First-principles data

monoclinic hafnium(IV) oxide, Al_Hf-W_Hf pair, charge -2, spin 3/2, about C1 symmetry, nucleus: O with 2 Hf at 2.04 to 2.13 Å and 1 W at 2.16 Å, 2.16 Å from the atom with the most spin by r2SCAN on HSE06 geometries -> quadrupole coupling eQVzz/h of ¹⁷O -2.28 MHz, net spin on the atom (in its Voronoi cell) 0.071 electrons